Calculated properties

Formula	Symmetry	Method	Average nearest-neighbor distance at the 12-coordinate Ru site [Å]
monoclinic Ru-Pt-Ni compound Ru2PtNi	P2/m, #10	DFT-PBE	2.680